Calculated properties

Formula; Space group; System; Functional; Result
NiCs2Cl5; I4mm; -; HSE06; "single-crystal elastic constant C44 5.93 GPa; largest on-site spin moment 0.971 Bohr magnetons; Poisson's ratio (Voigt–Reuss–Hill average) 0.281; longitudinal wave speed cL in a polycrystal 2.321 km/s; S-wave velocity of the polycrystalline material 1.282 km/s; Debye temperature (elastic) 130.5 K"
(100) ZnSr2PAs surface; P21/m; 14.1 Å slab; PBEsol; electron affinity (EA) 2.6 eV